Formula	Space group	System	Theory	Average nearest-neighbor distance around W (CN = 10) [Å]
MoWGe2Si2	Amm2	(1,1) superlattice	DFT (PBEsol)	2.656